| crystal | case | theory | remark | result |
|---|---|---|---|---|
| decomposition of surface-bound CH3CH2CHC to surface-bound CH3CHCHC and hydrogen adatom on Pt(111) | - | r2SCAN+rVV10//rev-vdW-DF2 | not checked against measurements | reaction energy for separately adsorbed reactants and products -0.05 eV |
| zero-bias junction of FE Hf0.5Zr0.5O2(001) (Pca2_1) with Ti-terminated TiN(111) on both sides | 8 cation planes thick, ordered alloy, rock-salt TiN strained to fit the film, abrupt single-domain model, polarization counted from cubic fluorite, with 1 O removed for each outermost cation at its top interface, polarized away from the top interface | PBEsol on r2SCAN+rVV10 geometries | the same calculation in HSE06 missed its lab check; the film became distorted at an interface | electron Schottky barrier height with polarization pointing toward the interface 0.35 eV |